DFT results

Q: What does DD-RSH-CAM give for AlSiCN (space group Pmn21)?
A: The calculated excess of the least direct gap over the band gap by DD-RSH-CAM is 0.77 eV.

Q: What does DD-RSH-CAM give for chalcopyrite MgSiP2 (space group I-42d)?
A: The calculated excess of the least direct gap over the band gap by DD-RSH-CAM is 0.00 eV.

Task: estimate the DD-RSH-CAM with spin-orbit coupling result for CuMg2GaS4 (space group Pmn21).
Answer: calculated excess of the least direct gap over the band gap by DD-RSH-CAM 0.00 eV

Task: estimate the DD-RSH-CAM with spin-orbit coupling result for Hg1 Mg2 Te3 (space group Cc, #9).
Answer: calculated excess of the least direct gap over the band gap by DD-RSH-CAM 0.00 eV

Q: What does DD-RSH-CAM with spin-orbit coupling give for β-NaFeO2-type CdGeN2?
A: The calculated excess of the least direct gap over the band gap by DD-RSH-CAM is 0.00 eV.

Task: estimate the DD-RSH-CAM with spin-orbit coupling result for wurtsalt ZnZrN2.
Answer: calculated excess of the least direct gap over the band gap by DD-RSH-CAM 0.64 eV

Q: What does DD-RSH-CAM with spin-orbit coupling give for CdZn3Se4 (space group P-43m)?
A: The calculated excess of the least direct gap over the band gap by DD-RSH-CAM is 0.00 eV.

Task: estimate the DD-RSH-CAM with spin-orbit coupling result for olivine-type CaYGaO4.
Answer: calculated excess of the least direct gap over the band gap by DD-RSH-CAM 0.00 eV

Task: estimate the DD-RSH-CAM with spin-orbit coupling result for α-GaTe.
Answer: calculated excess of the least direct gap over the band gap by DD-RSH-CAM 0.03 eV

Task: estimate the DD-RSH-CAM with spin-orbit coupling result for monoclinic AlNbO4 (space group C2/m, #12).
Answer: calculated excess of the least direct gap over the band gap by DD-RSH-CAM 0.27 eV

Task: estimate the DD-RSH-CAM with spin-orbit coupling result for ordered ZnSe0.5S0.5 (space group P-4m2, #115).
Answer: calculated excess of the least direct gap over the band gap by DD-RSH-CAM 0.00 eV

Task: estimate the DD-RSH-CAM with spin-orbit coupling result for c-BAs.
Answer: calculated excess of the least direct gap over the band gap by DD-RSH-CAM 2.22 eV

Task: estimate the DD-RSH-CAM with spin-orbit coupling result for ThSiO4 (space group P21/c).
Answer: calculated excess of the least direct gap over the band gap by DD-RSH-CAM 0.17 eV

Task: estimate the DD-RSH-CAM with spin-orbit coupling result for half-Heusler TiPtGe.
Answer: calculated excess of the least direct gap over the band gap by DD-RSH-CAM 0.98 eV

Q: What does DD-RSH-CAM with spin-orbit coupling give for Cl1 O4 Rb1 (space group Pnma, #62)?
A: The calculated excess of the least direct gap over the band gap by DD-RSH-CAM is 0.02 eV.

Q: What does DD-RSH-CAM with spin-orbit coupling give for B4 La2 O9 (space group P-1, #2)?
A: The calculated excess of the least direct gap over the band gap by DD-RSH-CAM is 0.04 eV.

Task: estimate the DD-RSH-CAM with spin-orbit coupling result for chalcopyrite ZnGeP2 (space group I-42d).
Answer: calculated excess of the least direct gap over the band gap by DD-RSH-CAM 0.12 eV

Q: What does DD-RSH-CAM with spin-orbit coupling give for KLiTe (space group P4/nmm)?
A: The calculated excess of the least direct gap over the band gap by DD-RSH-CAM is 0.00 eV.

Q: What does DD-RSH-CAM with spin-orbit coupling give for Cu4HfTe4 (space group P-43m)?
A: The calculated excess of the least direct gap over the band gap by DD-RSH-CAM is 0.33 eV.

Task: estimate the DD-RSH-CAM with spin-orbit coupling result for MgGa2GeN4 (space group I-42m).
Answer: calculated excess of the least direct gap over the band gap by DD-RSH-CAM 0.00 eV

Q: What does DD-RSH-CAM with spin-orbit coupling give for Ba2 S3 (space group P21/c, #14)?
A: The calculated excess of the least direct gap over the band gap by DD-RSH-CAM is 0.00 eV.

Q: What does DD-RSH-CAM with spin-orbit coupling give for Ga2 Mg1 N4 Si1 (space group Pmn21, #31)?
A: The calculated excess of the least direct gap over the band gap by DD-RSH-CAM is 0.09 eV.

Q: What does DD-RSH-CAM with spin-orbit coupling give for In1 Te1 (space group R3m, #160)?
A: The calculated excess of the least direct gap over the band gap by DD-RSH-CAM is 0.19 eV.

Task: estimate the DD-RSH-CAM with spin-orbit coupling result for ordered Mg0.4Zn0.6Se0.2S0.8 (space group Cmc21, #36).
Answer: calculated excess of the least direct gap over the band gap by DD-RSH-CAM 0.00 eV

Task: estimate the DD-RSH-CAM with spin-orbit coupling result for Ba2 Mg1 O7 Si2 (space group P-421m, #113).
Answer: calculated excess of the least direct gap over the band gap by DD-RSH-CAM 0.06 eV

Q: What does DD-RSH-CAM with spin-orbit coupling give for O7 Ta1 Y3 (space group C2221, #20)?
A: The calculated excess of the least direct gap over the band gap by DD-RSH-CAM is 0.22 eV.

Q: What does DD-RSH-CAM with spin-orbit coupling give for La1 O6 Sb1 Ti1 (space group P312, #149)?
A: The calculated excess of the least direct gap over the band gap by DD-RSH-CAM is 0.19 eV.

Q: What does DD-RSH-CAM with spin-orbit coupling give for ordered MgTe0.75S0.25 (space group P-4m2, #115)?
A: The calculated excess of the least direct gap over the band gap by DD-RSH-CAM is 0.00 eV.

Q: What does DD-RSH-CAM with spin-orbit coupling give for Cu2S (space group P43212)?
A: The calculated excess of the least direct gap over the band gap by DD-RSH-CAM is 0.02 eV.

Q: What does DD-RSH-CAM with spin-orbit coupling give for rock salt BaPo?
A: The calculated excess of the least direct gap over the band gap by DD-RSH-CAM is 0.56 eV.

Task: estimate the DD-RSH-CAM with spin-orbit coupling result for As1 Cu1 Ge1 S1 (space group Pmn21, #31).
Answer: calculated excess of the least direct gap over the band gap by DD-RSH-CAM 0.24 eV

Task: estimate the DD-RSH-CAM with spin-orbit coupling result for chalcopyrite MgSiAs2 (space group I-42d).
Answer: calculated excess of the least direct gap over the band gap by DD-RSH-CAM 0.00 eV